Computed values

Compound & Symmetry & Case & Theory & Remark & Result \\
\hline
V₈Au(101) surface & No. 139 & 8.7 Å thick & r²SCAN & - & workfunction 3.7 eV \\
Au₃Ag₂In & No. 59 & neutral Ag vacancy, supercell size: 24 atoms, reference: pure elements & PET-OMat-S (machine-learned potential) & - & formation enthalpy 0.4 eV \\
ZrTiN(001) surface & No. 12 & 14.8 Å thick & r²SCAN & - & surface formation energy 1.8 J/m² \\
VPd2Zn & P4/mmm & - & MS-B86bl & - & average DOS within approximately ±0.2 eV of the Fermi level 0.597 states/eV per atom; average v_F 4.098 10⁵ m/s \\
Pb₂CdSnSe₄(112̄0) surface & No. 160 & 4.2 Å thick & GGA-PBEsol & - & surface formation energy 0.2 J/m² \\
La₃Ni₄Ga₂ & No. 12 & Cd substituting for Ga, substituted fraction x = 1/6 & r²SCAN & - & substitution energy 1.1 eV \\
LaY₂ScP₄ & No. 10 & Sn substituting for P (next to 1 La, 2 Sc and 3 Y), substituted fraction x = 1/16 & r²SCAN & - & substitution energy 2.9 eV \\
EuZnSbF & - & thin (100)-oriented layer, ca. 8 Å thick & HSE & - & EA 2.4 eV \\
Mg₂Zn₃Se₃Te₂ & No. 8 & neutral antisite Te on the Se sublattice (site 3 of 3), 30 atoms per supercell & HSE & - & calculated width of the largest electronic gap close to E_F 2.542 eV; calculated highest occupied to lowest unoccupied eigenvalue gap 2.542 eV \\
RbCuCl3 & C2/c & neutral Cl vacancy (site 2 of 3), 40-atom cell & LDA & doubtful & net spin magnetization integrated over the cell 0.000 μ_B; highest spin moment of any atom 0.000 μ_B \\
GaAlIn₃BP₆ & No. 8 & - & r²SCAN & - & electron effective mass 0.42 m₀ \\
Sc₃C₂Sb & No. 194 & neutral Sc vacancy (6-fold site), supercell size: 36 atoms, reference: pure elements & PET-OMat-S (machine-learned potential) & - & formation enthalpy 7.9 eV \\
Ta₆VFe & No. 139 & neutral Fe vacancy, 32 atoms per supercell & HSE & - & average DOS within approximately ±0.4 eV of the Fermi level 0.842 states/eV per atom \\
TaTi₂Sn₂Se₁₀ & No. 12 & - & HSE06+D3(BJ) & - & average DOS within approximately ±0.4 eV of the Fermi level 0.220 states/eV per atom \\
SrInBF₆ & No. 1 & 2D sheet, 2L & r2SCAN+rVV10 & doubtful & harmonic average of the effective mass of holes over crystal directions 2.846 m₀ \\
NbMo₄(100) surface & No. 87 & 10.6 Å thick & r²SCAN & - & nearest-neighbor distance averaged over all atoms 2.656 Å; film thickness measured between the outermost atomic centers 9.448 Å; shortest interatomic contact 2.547 Å \\
In3GaAl3P7 & Imm2 & - & HSE & - & calculated width of the largest electronic gap close to E_F 2.057 eV; calculated highest occupied to lowest unoccupied eigenvalue gap 2.057 eV \\
Ti₄CO₅ & No. 2 & - & r²SCAN & - & cell length a 2.987 Å; lattice parameter b 5.958 Å; c-axis length 6.493 Å \\
CoCuSn₄ & No. 123 & Ni substituting for Cu, substituted fraction x = 1/4 & MS-PBEl & doubtful: it includes the strain energy of another functional's geometry & substitution energy -0.7 eV \\
Ti2WCu & P4/mmm & neutral Ti vacancy, 32-atom cell, from the pure elements & HSE & doubtful: it includes the strain energy of another functional's geometry & formation enthalpy 3.3 eV \\
Bi3SbSeTe5 & Pm & - & r2SCAN+D3(BJ) & - & mean bond length at the Sb site for 6-fold coordination 3.048 Å; mean bond length at the Bi site for 6-fold coordination 3.112 Å \\
ordered W₀.₇₅Mo₀.₂₅ & No. 139 & - & LDA & - & average DOS within approximately ±0.4 eV of the Fermi level 0.539 states/eV per atom \\
MgCd2Te3 & Cc & - & HSE & - & average volume per atom 35 Å^3/atom \\
Ru₃CuAl₆ & No. 5 & - & r²SCAN & - & average DOS within approximately ±0.4 eV of the Fermi level 0.325 states/eV per atom \\